DFT results

orthorhombic Rb₂Nb₄₀Sb₁₁Te₄I₂ (space group Imm2, no. 44); r2SCAN+rVV10; crystal elongation from the Wulff construction: 1.03; equilibrium crystal shape (ECS) flatness: 13.36; area fraction of the dominant facet family in the Wulff shape: 88 %; area-averaged γ of the equilibrium crystal shape (ECS): 0.31 J/m^2; particle sphericity from the Wulff construction: 0.37
rhombohedral Mn₃MoO₆ (space group R3, no. 146); HSE06; highest magnetic moment on any atom: 4.21 μB; magnetization: 0.00 T; energy gain of the FM state over the most stable alternative spin configuration: -39 meV per magnetic atom